Relaxed structures from a DFT study of interstitial C near the interface of SiO2 on 4H-SiC(1-100)

They can include metastable forms and reference structures, such as a clean host or a free molecule. Learned potentials proposed many of the starting structures, and made any amorphous part.

A periodic cell (C81H4O69Si112, charge +3, net moment 1 μB), relaxed in r2SCAN:
266
Lattice="12.3112 0 0 0 10.0772 0 -0.1149 0.7693 25.09" pbc="T T T"
Si 4.393 5.297 0.036
C 4.628 7.169 0.137
C 1.51 7.182 0.22
H 3.057 10.04 0.152
Si 1.456 5.295 0.314
C 7.771 7.141 0.313
C 6.06 4.4 0.39
Si 10.789 5.157 0.382
C 10.728 7.042 0.352
Si 7.822 5.304 0.497
Si 6.098 2.586 1.033
Si 3.032 2.791 1.097
Si 3.067 7.776 1.108
Si 6.148 7.764 1.097
Si 12.297 7.777 1.147
Si 0.008 2.661 1.162
C 0.002 4.55 1.217
C 3.042 4.681 1.174
Si 9.263 7.821 1.238
C 3.067 9.643 1.177
C 6.185 9.633 1.158
C 9.23 9.696 1.194
C 12.263 9.652 1.185
Si 9.222 2.682 1.251
C 9.25 4.533 1.274
Si 1.524 0.206 2.036
Si 4.609 0.208 2.005
C 1.553 2.099 2.029
C 4.575 2.127 1.975
C 7.63 2.115 2.046
Si 7.683 0.198 2.085
Si 10.767 0.206 2.107
C 10.775 2.094 2.088
Si 3.061 5.281 2.931
C -0.012 7.123 2.925
C 6.164 7.144 2.904
C 3.075 7.161 2.906
Si 0.001 5.225 2.974
Si 9.263 5.248 3.014
C 9.237 7.137 2.977
Si 6.163 5.349 3.203
Si 1.541 2.725 3.815
Si 4.603 2.707 3.788
Si 7.665 2.705 3.832
C 1.549 4.617 3.846
C 4.612 4.609 3.792
C 7.695 4.608 3.844
Si 1.527 7.769 3.818
Si 4.586 7.791 3.81
Si 7.713 7.782 3.848
C 1.526 9.654 3.818
C 4.617 9.668 3.797
C 7.691 9.656 3.848
Si 10.776 2.72 3.853
C 10.779 4.608 3.875
Si 10.787 7.761 3.857
C 10.767 9.644 3.862
Si 0 0.204 4.732
Si 3.066 0.206 4.702
Si 6.143 0.206 4.716
Si 9.234 0.205 4.742
C 0.003 2.1 4.718
C 3.076 2.103 4.693
C 6.133 2.1 4.694
C 9.219 2.102 4.715
Si 1.529 5.248 5.625
Si 10.777 5.248 5.639
Si 4.601 5.255 5.627
C 1.53 7.14 5.603
C 4.611 7.145 5.582
C 7.69 7.142 5.608
C 10.772 7.136 5.623
Si 7.694 5.256 5.659
Si -0.007 2.723 6.495
Si 3.065 2.718 6.476
Si 6.142 2.72 6.473
Si 9.229 2.72 6.502
C -0.011 4.612 6.52
C 3.072 4.61 6.5
C 6.139 4.612 6.482
C 9.234 4.611 6.509
Si -0.006 7.763 6.515
Si 3.067 7.765 6.495
Si 6.149 7.772 6.489
Si 9.237 7.768 6.508
C -0.006 9.648 6.503
C 3.069 9.652 6.48
C 6.149 9.655 6.483
C 9.232 9.654 6.507
C 4.609 2.098 7.336
C 1.523 2.095 7.363
C 7.682 2.1 7.362
C 10.771 2.103 7.397
Si 1.529 10.279 7.385
Si 4.607 10.279 7.365
Si 7.69 10.283 7.378
Si 10.774 10.28 7.401
C 6.158 7.137 8.25
Si -0.022 5.243 8.3
Si 3.071 5.243 8.297
Si 6.133 5.247 8.26
Si 9.226 5.248 8.29
C -0.018 7.133 8.297
C 3.076 7.135 8.276
C 9.227 7.138 8.276
Si 1.511 2.711 9.137
Si 4.605 2.724 9.093
Si 7.676 2.726 9.134
C 7.67 4.612 9.118
C 4.616 9.636 9.129
C 7.696 9.655 9.149
Si 10.781 2.723 9.186
C 1.511 4.6 9.16
C 4.622 4.613 9.182
C 10.741 4.613 9.227
Si 1.531 7.759 9.17
Si 4.635 7.754 9.151
Si 7.69 7.768 9.155
Si 10.749 7.759 9.19
C 1.524 9.644 9.16
C 10.774 9.648 9.177
C 3.072 2.063 9.929
C 6.125 2.091 9.973
C 9.214 2.097 10.029
Si 3.08 10.243 10.022
Si 6.145 10.284 10.007
Si 9.238 10.279 10.048
C 0.003 2.104 10.109
Si -0.003 10.276 10.086
Si 1.505 5.247 10.928
Si 7.636 5.258 10.858
C 1.533 7.136 10.944
C 4.676 7.136 10.933
C 7.69 7.151 10.934
Si 4.642 5.246 10.998
Si 10.753 5.256 11.028
C 10.72 7.147 10.996
Si 3.048 2.717 11.63
Si 6.052 2.701 11.719
Si 9.263 2.67 11.786
C 3.045 4.602 11.763
C 9.088 4.578 11.84
Si 3.123 7.715 11.792
Si -0.016 7.762 11.827
Si 6.184 7.817 11.836
C 3.094 9.585 11.8
C 6.158 9.705 11.779
C 9.24 9.7 11.834
Si 0.008 2.758 11.924
C -0.028 4.647 11.924
C 6.204 4.572 11.884
Si 9.191 7.82 11.871
C -0.006 9.627 11.871
C 4.524 2.106 12.621
C 1.621 2.056 12.655
C 7.593 2.14 12.665
C 10.748 2.084 12.723
Si 1.577 10.227 12.685
Si 4.601 10.291 12.679
Si 7.689 10.312 12.694
Si 10.788 10.28 12.789
O 8.706 4.913 13.182
O 3.308 6.938 13.237
O 12.228 7.092 13.319
Si 3 5.354 13.476
O 6.395 7.47 13.45
O 8.982 7.526 13.489
Si 7.108 4.497 13.55
Si 0.089 5.493 13.617
H 10.682 2.476 13.749
O 7.423 2.86 13.865
O 2.112 2.529 13.954
H 4.642 9.825 14.079
Si 3.75 2.784 14.163
O 1.569 5.263 14.204
O 1.704 9.708 14.2
O 7.64 9.69 14.195
O 4.006 4.41 14.345
Si 7.669 8.054 14.333
O 10.814 9.795 14.338
O 11.367 4.977 14.73
O 6.617 5.087 14.92
O 4.172 2.081 15.524
Si 1.736 8.99 15.646
O 2.787 7.752 15.703
O 7.649 7.727 15.905
O 0.221 8.478 15.928
Si 11.18 9.374 15.87
Si 11.272 4.638 16.314
Si 6.038 5.155 16.443
O 10.922 3.067 16.488
O 5.023 6.414 16.485
O 9.94 8.64 16.556
O 11.506 0.591 16.748
O 2.229 10.116 16.707
Si 3.92 7.524 16.849
O 10.033 5.474 16.901
Si 4.125 2.831 16.968
O 5.415 3.78 17.01
O 2.881 3.855 17.117
O 0.371 4.917 17.09
Si 8.504 8.298 17.201
O 4.545 9.016 17.175
O 7.338 5.271 17.343
Si 11.634 1.99 17.469
O 0.858 2.418 17.72
Si 3.481 10.148 17.745
Si 1.44 3.926 17.828
Si 8.793 5.516 17.934
O 7.726 9.583 17.855
O 4.083 1.562 17.979
O 3.101 7.079 18.183
O 8.703 7.114 18.322
O 10.961 1.988 18.931
O 9.009 4.301 19.008
O 2.961 9.582 19.176
O 1.645 4.348 19.373
Si 7.913 10.18 19.373
Si 3.127 8 19.517
O 7.816 1.764 19.564
O 9.457 9.729 19.616
Si 8.526 3.175 20.1
O 4.614 7.809 20.114
O 6.836 9.37 20.341
O 1.906 7.539 20.439
O 11.515 8.068 20.414
Si 11.158 2.054 20.535
Si 10.491 9.287 20.766
Si 1.035 4.284 20.861
O 6.857 6.713 20.873
Si 5.973 8.097 20.901
O 9.761 2.709 21.042
O 0.063 3 21.012
O 7.635 4.139 21.107
O 0.225 5.675 21.134
Si 0.463 7.281 21.101
O 11.349 10.624 21.122
Si 7.556 5.592 21.773
O 2.272 4.076 21.927
O 9.43 8.809 21.904
O 8.841 6.277 22.512
O 5.493 8.201 22.453
O 0.557 7.878 22.6
O 6.473 5.166 23.067
Si 9.15 7.799 23.092
O 2.949 8.899 23.08
Si 2.585 4.489 23.441
Si 4.498 8.841 23.538
O 3.842 5.545 23.629
Si 1.412 8.775 23.609
O 0.807 10.304 23.681
O 5.037 10.381 23.669
O 7.713 0.85 23.851
O 10.53 0.869 23.894
O 1.295 5.346 23.944
O 10.472 8.045 24.011
O 7.822 8.212 23.981
H 10.639 5.453 24.078
C 6.745 5.314 24.286
Si 6.217 0.998 24.505
O 2.869 3.285 24.543
Si 12.025 1.05 24.552
Si 9.114 1.221 24.596
O 5.961 2.596 24.675
O -0.072 2.672 24.77
O 9.086 2.852 24.82

A periodic cell (C81H4O69Si112, charge +3, net moment 1 μB), relaxed in r2SCAN:
266
Lattice="12.3112 0 0 0 10.0772 0 -0.1149 0.7693 25.09" pbc="T T T"
C 4.605 7.15 0.092
C 1.546 7.127 0.204
H 3.07 9.988 0.168
Si 1.488 5.226 0.318
Si 10.828 5.109 0.379
C 10.898 6.998 0.375
Si 7.667 5.032 0.615
Si 3.05 2.743 1.091
C 6.062 4.468 1.129
Si 3.081 7.706 1.11
Si 6.069 7.684 1.056
C 6.239 9.56 1.128
Si 0.032 2.62 1.175
Si 6.122 2.596 1.18
C 0.013 4.502 1.239
C 9.252 4.496 1.215
C 3.081 4.627 1.151
Si 0.095 7.731 1.208
Si 9.466 7.837 1.15
C 3.08 9.574 1.186
C 12.293 9.604 1.194
C 9.25 9.65 1.159
Si 9.231 2.62 1.265
Si 4.618 0.134 2.019
Si 1.553 0.164 2.049
C 4.573 2.026 1.998
C 1.57 2.051 2.039
Si 7.707 0.129 2.096
Si 10.801 0.166 2.111
C 7.674 2.026 2.088
C 10.788 2.048 2.089
C 6.168 7.053 2.835
C 9.214 7.086 2.845
Si 3.076 5.202 2.92
Si 6.111 5.156 2.944
C 3.085 7.094 2.903
Si 0.012 5.172 2.987
Si 9.236 5.187 2.998
C 0.023 7.073 2.955
Si 1.551 2.676 3.823
Si 4.593 2.657 3.803
C 4.595 4.548 3.823
C 7.679 4.562 3.825
Si 1.559 7.716 3.838
Si 4.613 7.713 3.788
Si 7.683 7.709 3.791
Si 10.8 7.72 3.825
C 1.54 9.603 3.824
C 4.632 9.596 3.799
C 7.703 9.585 3.841
Si 7.686 2.663 3.855
Si 10.778 2.673 3.861
C 1.551 4.564 3.851
C 10.767 4.566 3.857
C 10.772 9.596 3.852
Si 0.012 0.159 4.731
Si 3.081 0.153 4.707
Si 6.153 0.153 4.711
Si 9.237 0.153 4.741
C 3.075 2.045 4.708
C 6.141 2.047 4.695
C 9.234 2.05 4.729
C 0.006 2.055 4.718
Si 1.539 5.201 5.627
Si 4.605 5.196 5.601
Si 7.684 5.201 5.613
Si 10.765 5.202 5.63
C 1.543 7.095 5.614
C 4.624 7.092 5.569
C 7.697 7.092 5.566
C 10.761 7.093 5.59
Si -0.004 2.686 6.495
Si 3.069 2.682 6.482
Si 6.147 2.681 6.47
Si 9.236 2.684 6.508
C -0.014 4.577 6.51
C 3.076 4.572 6.509
C 6.142 4.569 6.474
C 9.228 4.574 6.501
Si -0.004 7.724 6.5
Si 3.086 7.721 6.491
Si 6.159 7.724 6.468
Si 9.228 7.726 6.487
C -0.002 9.609 6.498
C 3.078 9.608 6.482
C 6.159 9.61 6.478
C 9.238 9.611 6.503
C 4.614 2.06 7.336
C 1.524 2.061 7.365
C 7.688 2.063 7.361
C 10.777 2.068 7.401
Si 1.537 10.244 7.38
Si 4.616 10.243 7.361
Si 7.695 10.247 7.373
Si 10.779 10.246 7.397
Si 6.137 5.215 8.244
C 6.167 7.106 8.24
Si -0.022 5.214 8.293
Si 3.074 5.212 8.294
Si 9.227 5.218 8.278
C -0.02 7.105 8.285
C 3.086 7.105 8.274
C 9.229 7.109 8.264
Si 1.514 2.688 9.136
Si 4.61 2.699 9.089
Si 7.681 2.702 9.127
C 7.673 4.587 9.112
Si 4.644 7.727 9.147
C 4.622 9.61 9.127
C 7.702 9.629 9.146
Si 10.788 2.701 9.186
C 1.509 4.578 9.16
C 4.627 4.589 9.181
C 10.744 4.591 9.224
Si 1.536 7.735 9.156
Si 7.694 7.743 9.151
Si 10.749 7.734 9.183
C 1.528 9.62 9.156
C 10.78 9.624 9.174
C 3.076 2.043 9.926
C 6.132 2.072 9.968
C 9.22 2.076 10.025
Si 3.085 10.223 10.017
Si 6.15 10.265 9.999
Si 9.245 10.258 10.041
C 0.009 2.089 10.114
Si 0.003 10.261 10.082
Si 7.639 5.244 10.847
Si 1.502 5.236 10.926
C 1.536 7.124 10.932
C 4.683 7.123 10.938
C 7.695 7.136 10.94
Si 4.646 5.233 10.993
Si 10.758 5.243 11.022
C 10.722 7.135 10.999
Si 3.053 2.708 11.623
Si 6.06 2.695 11.707
Si 9.271 2.661 11.776
C 3.045 4.595 11.758
C 9.095 4.57 11.825
Si 3.123 7.705 11.788
Si -0.007 7.761 11.815
Si 6.189 7.811 11.843
C 3.097 9.575 11.8
C 6.163 9.698 11.772
C 9.248 9.691 11.83
Si 0.016 2.754 11.931
C -0.031 4.646 11.939
C 6.209 4.565 11.878
Si 9.191 7.811 11.884
C 0 9.624 11.868
C 4.534 2.102 12.608
C 7.602 2.148 12.648
C 1.632 2.053 12.658
C 10.753 2.083 12.72
Si 1.583 10.226 12.684
Si 4.607 10.287 12.672
Si 7.694 10.322 12.669
Si 10.793 10.28 12.784
O 8.722 4.913 13.164
O 3.289 6.936 13.241
O -0.048 7.116 13.316
Si 7.126 4.496 13.537
Si 2.992 5.348 13.47
O 6.397 7.503 13.47
O 8.972 7.546 13.513
Si 0.087 5.519 13.63
H 10.677 2.473 13.745
O 7.436 2.861 13.855
O 2.139 2.518 13.958
Si 3.777 2.791 14.147
H 4.648 9.829 14.076
O 1.564 5.245 14.209
O 1.698 9.729 14.207
O 7.646 9.74 14.183
O 4.022 4.42 14.325
Si 7.665 8.11 14.35
O 10.823 9.823 14.342
O 11.341 5.118 14.772
O 6.663 5.111 14.907
O 4.248 2.127 15.513
O 2.771 7.811 15.745
Si 1.738 9.064 15.674
O 7.636 7.885 15.944
Si 11.18 9.484 15.894
O 0.218 8.589 15.997
Si 11.263 4.781 16.356
Si 6.071 5.242 16.417
O 5.063 6.506 16.392
O 10.894 3.211 16.489
O 9.931 8.79 16.607
O 11.491 0.737 16.726
O 2.267 10.208 16.704
Si 3.978 7.61 16.818
Si 4.156 2.911 16.937
O 2.862 3.875 17.035
O 5.419 3.894 17.016
O 10.063 5.616 17.033
O 0.388 5.022 17.099
O 4.601 9.114 17.099
Si 8.476 8.501 17.233
O 7.364 5.394 17.324
Si 11.578 2.127 17.474
Si 3.551 10.241 17.704
O 0.797 2.532 17.788
Si 1.458 4.011 17.809
O 7.762 9.829 17.903
O 4.139 1.655 17.961
Si 8.769 5.711 17.997
O 3.273 7.153 18.208
O 8.644 7.311 18.349
O 10.826 2.141 18.904
O 8.907 4.59 19.182
O 3.088 9.676 19.151
O 1.765 4.465 19.33
Si 7.909 10.456 19.426
Si 3.235 8.105 19.515
O 7.799 2.04 19.699
O 9.415 9.921 19.737
O 4.684 7.924 20.214
Si 8.481 3.467 20.291
O 1.94 7.688 20.352
O 11.544 8.264 20.427
O 6.788 9.678 20.357
Si 11.115 2.257 20.493
Si 1.073 4.415 20.784
Si 10.549 9.507 20.793
O 0.043 3.187 20.871
O 7.1 7.077 20.878
Si 6.053 8.342 20.925
O 0.258 5.813 20.998
Si 0.511 7.411 21.02
O 11.402 0.77 21.09
O 9.768 2.927 21.115
O 7.704 4.486 21.408
O 2.216 4.103 21.913
Si 7.77 6.032 21.902
O 9.613 9.098 22.077
O 9.263 6.527 22.399
O 0.649 7.882 22.55
O 5.626 8.442 22.502
Si 9.601 7.929 23.128
O 2.977 8.944 23.057
Si 2.464 4.425 23.463
C 6.853 6.506 23.569
Si 1.449 8.763 23.609
Si 4.504 8.943 23.561
O 3.627 5.524 23.685
O 5.808 5.827 23.705
O 0.823 10.283 23.683
O 4.97 10.51 23.742
O 7.699 0.831 23.852
O 10.543 0.855 23.902
O 1.145 5.234 23.978
H 10.67 5.46 24.061
O 10.893 8.122 24.067
O 8.462 8.147 24.433
Si 6.215 1.076 24.537
O 2.813 3.206 24.538
Si 12.045 1.015 24.563
Si 9.117 1.214 24.573
C 7.318 7.352 24.703
O -0.07 2.632 24.784
O 6.038 2.686 24.765
O 9.092 2.831 24.819
Si 4.438 5.992 25.06

A periodic cell (C81H4O69Si112, charge +4), relaxed in r2SCAN:
266
Lattice="12.3112 0 0 0 10.0772 0 -0.1149 0.7693 25.09" pbc="T T T"
Si 4.391 5.302 0.033
C 4.626 7.174 0.134
H 3.057 10.043 0.148
C 1.509 7.184 0.216
Si 1.456 5.298 0.308
C 10.727 7.043 0.346
C 7.772 7.146 0.307
C 6.057 4.404 0.397
Si 10.789 5.157 0.374
Si 7.824 5.31 0.491
Si 6.096 2.59 1.029
Si 3.031 2.795 1.092
Si 3.066 7.78 1.102
Si 6.146 7.771 1.09
Si 12.297 7.781 1.141
Si 0.008 2.664 1.156
Si 9.22 2.685 1.245
C 0.002 4.553 1.213
C 3.04 4.685 1.172
Si 9.262 7.827 1.234
C 3.066 9.647 1.175
C 6.184 9.639 1.154
C 9.23 9.7 1.19
C 12.263 9.656 1.182
C 9.25 4.537 1.271
Si 1.523 0.21 2.03
Si 4.609 0.212 1.999
C 1.553 2.103 2.027
C 4.574 2.13 1.975
C 7.628 2.118 2.044
Si 7.682 0.203 2.078
Si 10.767 0.21 2.101
C 10.774 2.097 2.085
Si 3.061 5.285 2.925
C -0.012 7.127 2.923
C 6.164 7.148 2.9
C 3.074 7.165 2.904
Si 0 5.229 2.967
Si 9.262 5.251 3.007
C 9.237 7.141 2.974
Si 6.164 5.35 3.184
Si 1.54 2.729 3.808
Si 4.602 2.712 3.782
Si 7.664 2.709 3.825
Si 10.775 2.724 3.846
C 1.549 4.621 3.844
C 4.613 4.614 3.79
C 7.694 4.612 3.84
Si 1.527 7.773 3.812
Si 4.587 7.795 3.803
Si 7.71 7.786 3.841
C 1.526 9.658 3.816
C 4.617 9.672 3.796
C 7.69 9.66 3.845
C 10.779 4.612 3.872
Si 10.787 7.766 3.851
C 10.766 9.648 3.86
Si 0 0.208 4.726
Si 3.066 0.21 4.697
Si 6.142 0.211 4.711
Si 9.233 0.209 4.735
C 0.003 2.104 4.716
C 3.076 2.107 4.691
C 6.132 2.105 4.693
C 9.219 2.106 4.712
Si 1.529 5.253 5.617
Si 4.601 5.26 5.618
Si 7.692 5.261 5.649
Si 10.775 5.253 5.631
C 1.53 7.144 5.603
C 4.611 7.15 5.581
C 7.69 7.146 5.606
C 10.771 7.14 5.622
Si -0.006 2.727 6.486
Si 3.065 2.723 6.468
Si 6.142 2.726 6.467
Si 9.228 2.724 6.493
C -0.012 4.615 6.518
C 3.072 4.615 6.499
C 6.14 4.618 6.482
C 9.233 4.615 6.506
Si -0.007 7.767 6.509
Si 3.067 7.77 6.491
Si 6.148 7.777 6.484
Si 9.235 7.773 6.501
C -0.006 9.652 6.503
C 3.069 9.656 6.48
C 6.15 9.66 6.483
C 9.232 9.658 6.506
C 4.608 2.103 7.337
C 1.523 2.099 7.362
C 7.683 2.106 7.361
C 10.771 2.105 7.396
Si 1.529 10.282 7.382
Si 4.607 10.285 7.363
Si 7.69 10.289 7.375
Si 10.773 10.283 7.397
C 6.159 7.143 8.25
Si -0.02 5.25 8.29
Si 3.071 5.249 8.29
Si 6.134 5.255 8.255
Si 9.224 5.256 8.28
C -0.018 7.136 8.296
C 3.077 7.14 8.276
C 9.226 7.143 8.274
Si 1.511 2.716 9.128
Si 4.603 2.732 9.088
Si 7.677 2.734 9.126
C 7.672 4.618 9.123
C 4.618 9.642 9.132
Si 10.785 2.727 9.173
C 1.51 4.603 9.161
C 4.623 4.619 9.184
C 10.739 4.613 9.227
Si 1.53 7.762 9.168
Si 4.634 7.76 9.151
Si 7.69 7.775 9.153
Si 10.748 7.762 9.186
C 1.525 9.648 9.161
C 7.696 9.662 9.151
C 10.774 9.65 9.178
C 3.07 2.067 9.934
C 6.127 2.098 9.974
C 9.214 2.097 10.031
Si 3.078 10.249 10.025
Si 6.148 10.291 10.011
C 0.003 2.103 10.111
Si -0.003 10.274 10.088
Si 9.241 10.28 10.051
Si 1.504 5.253 10.924
Si 7.639 5.272 10.858
C 1.531 7.139 10.945
C 4.677 7.145 10.936
C 7.69 7.158 10.934
Si 4.64 5.256 10.996
Si 10.759 5.262 11.014
C 10.719 7.145 10.992
Si 3.048 2.731 11.628
Si 6.048 2.716 11.708
Si 9.285 2.682 11.772
C 3.044 4.61 11.766
Si 3.119 7.719 11.796
Si -0.018 7.758 11.831
Si 6.186 7.821 11.843
C 3.094 9.592 11.802
C 6.158 9.714 11.787
C 9.242 9.699 11.838
Si 0.007 2.761 11.912
C -0.033 4.642 11.927
C 6.209 4.579 11.889
C 9.077 4.567 11.853
Si 9.191 7.818 11.877
C -0.007 9.623 11.874
C 4.524 2.114 12.622
C 1.63 2.05 12.674
C 7.579 2.133 12.696
C 10.746 2.071 12.736
Si 1.571 10.216 12.702
Si 4.601 10.298 12.689
Si 7.697 10.305 12.716
Si 10.791 10.268 12.806
O 8.714 4.9 13.194
O 3.304 6.946 13.239
O 12.221 7.086 13.32
Si 2.996 5.364 13.483
O 6.4 7.464 13.452
O 8.984 7.517 13.49
Si 7.11 4.512 13.56
Si 0.081 5.49 13.628
H 10.685 2.475 13.757
O 7.427 2.859 13.861
O 2.111 2.519 13.958
H 4.64 9.837 14.09
Si 3.752 2.794 14.175
O 1.565 5.257 14.202
O 1.705 9.69 14.207
O 7.646 9.676 14.209
O 4.003 4.417 14.344
Si 7.674 8.04 14.348
O 10.818 9.784 14.348
O 11.359 4.964 14.731
O 6.61 5.077 14.93
O 4.179 2.083 15.525
O 2.789 7.737 15.709
Si 1.737 8.974 15.66
O 7.651 7.708 15.913
O 0.221 8.462 15.93
Si 11.181 9.36 15.886
Si 11.269 4.624 16.32
O 10.925 3.05 16.481
Si 6.039 5.149 16.463
O 5.025 6.406 16.491
O 9.936 8.624 16.556
O 2.23 10.107 16.71
O 11.509 0.577 16.758
O 10.031 5.46 16.905
Si 3.921 7.514 16.862
Si 4.125 2.824 16.98
O 5.416 3.771 17.019
O 2.88 3.846 17.112
O 0.372 4.906 17.084
Si 8.504 8.286 17.215
O 4.544 9.008 17.178
O 7.345 5.26 17.349
Si 11.635 1.98 17.475
O 0.86 2.408 17.717
Si 1.439 3.917 17.83
Si 3.48 10.137 17.754
Si 8.798 5.504 17.947
O 7.724 9.572 17.857
O 4.081 1.552 17.98
O 3.1 7.07 18.191
O 8.707 7.102 18.332
O 10.96 1.988 18.934
O 9.013 4.29 19.018
O 2.958 9.571 19.182
O 1.643 4.342 19.372
Si 7.915 10.173 19.376
Si 3.127 7.99 19.527
O 7.817 1.755 19.567
O 9.461 9.721 19.608
Si 8.528 3.163 20.11
O 4.616 7.802 20.118
O 6.84 9.361 20.343
O 1.908 7.528 20.449
O 11.516 8.057 20.408
Si 11.161 2.046 20.54
Si 10.495 9.279 20.759
Si 1.035 4.277 20.862
O 6.858 6.704 20.877
Si 5.976 8.09 20.903
O 0.066 2.991 21.015
O 9.763 2.696 21.05
O 7.638 4.13 21.116
O 0.223 5.666 21.137
Si 0.461 7.272 21.101
O 11.354 10.614 21.119
Si 7.556 5.584 21.777
O 2.276 4.073 21.924
O 9.432 8.803 21.898
O 8.838 6.273 22.522
O 5.498 8.199 22.456
O 0.55 7.875 22.601
O 6.471 5.158 23.074
Si 9.15 7.798 23.086
O 2.947 8.897 23.074
Si 2.587 4.488 23.436
Si 4.497 8.843 23.531
O 3.843 5.546 23.628
Si 1.41 8.776 23.6
O 0.807 10.305 23.678
O 5.032 10.384 23.666
O 7.711 0.855 23.847
O 10.529 0.871 23.89
O 1.297 5.345 23.942
O 10.47 8.05 24.011
O 7.827 8.221 23.981
H 10.641 5.453 24.072
C 6.741 5.316 24.291
Si 6.214 1.004 24.497
Si 12.025 1.054 24.544
O 2.871 3.286 24.542
Si 9.112 1.226 24.588
O 5.958 2.601 24.673
O -0.072 2.675 24.767
O 9.085 2.856 24.816
